Cl1 O4 P1 Sn2 (Cmcm) by r²SCAN+rVV10 => K0 40 GPa
calcite-type NaNO3 by r2SCAN => K0 33 GPa; vs observed: bulk modulus 26.2 GPa
Ag2 Cl6 Re1 (R-3) by r²SCAN+rVV10 => K0 28 GPa
CaCu3SnTc3O12 (R-3) by r²SCAN+U => K0 222 GPa
Sn2TcO6 (Pbcn) by r2SCAN => K0 211 GPa
Ge1 Mn1 O4 (Pmn21) by r²SCAN+U => K0 251 GPa
Al14 Pt9 Sm2 (I4/mmm) by PBEsol => K0 137 GPa
Fe3 Nb2 Si1 (P63/mmc) by r2SCAN => K0 179 GPa
Cd2 Cu1 Ni1 Zn2 (Amm2) by r²SCAN+rVV10 => K0 118 GPa
C1 K3 Na1 O3 S1 Se1 (P3) by r2SCAN => K0 21 GPa
Al5 Be20 Mn3 Ni2 (I-4m2) by r2SCAN => K0 132 GPa
Ge1 Ir1 Mn6 (Fm-3m) by r2SCAN => K0 80 GPa
Al1 Ni2 Pd9 Te2 (P4/mmm) by r2SCAN => K0 141 GPa
Cu1 F2 Fe1 H1 O2 (P1) by r²SCAN+U+rVV10 => K0 122 GPa
LiCo2MoN4 (I-42m) by r2SCAN => K0 127 GPa
orthorhombic CaVO3 by r²SCAN+U => K0 185 GPa
Cd3 Te4 Tl2 (P-3m1) by r²SCAN+rVV10 => K0 29 GPa
Ge1 Hf2 Ni9 (P4/mmm) by PBEsol => K0 206 GPa
Ge10 Mg11 Mn7 Ni2 O40 (R-3m) by r2SCAN => K0 179 GPa
Cu1 Ir2 Li1 Mn4 Pt4 (P4/mmm) by r2SCAN => K0 175 GPa
Co2 Cu6 Ni1 (P-3m1) by r2SCAN => K0 178 GPa
C3 Mo1 Re4 (P-6m2) by r2SCAN => K0 410 GPa
Cu1 O1 (P42/mmc) by r2SCAN => K0 167 GPa
Cr2 O6 Sr3 (I4/mmm) by r²SCAN+U => K0 127 GPa